Computed values

Calculations on BaSrNi in P2₁/m with r2SCAN+rVV10 yield a net moment of 0.00 μB per atom.
With DFT-r2SCAN, we obtain for ScFeNiSi2 in I-4m2 a net moment of 0.00 μB per atom.
Calculations on CoMn₃O₈ in P6₃mc with r2SCAN+U yield a net moment of 0.67 μB per atom.
With DFT-r2SCAN, we obtain for MoCr₄Ir in F4̄3m a net moment of 0.00 μB per atom.
Calculations on Rb₂TlNiF₆ in R3̄ with r2SCAN+U yield a net moment of 0.00 μB per atom.
With DFT-r2SCAN, we obtain for Mn₉Au₃₁ in P4/m a net moment of 0.00 μB per atom.
Calculations on V₆PdPt in Pm3̄ with DFT-r2SCAN yield a net moment of 0.00 μB per atom.
With DFT-r2SCAN, we obtain for Fe₂RuPt₈ in C2/m a net moment of 1.04 μB per atom.
Calculations on TiBrCl in Pmn2₁ with r2SCAN+U+rVV10 yield a net moment of 0.00 μB per atom.
Calculations on Zr₂Co in I4/mcm with DFT-r2SCAN yield a net moment of 0.00 μB per atom.
With r2SCAN+U, we obtain for CaCoO₃ in C2/c a net moment of 0.00 μB per atom.
Calculations on Mn₆Ga₂C in P4/mmm with DFT-r2SCAN yield a net moment of 0.55 μB per atom.